Calculated properties

| formula | space group | functional | formation energy [eV per atom] |
|---|---|---|---|
| monoclinic AlBSb2 | C2/m | LDA | 0.34 |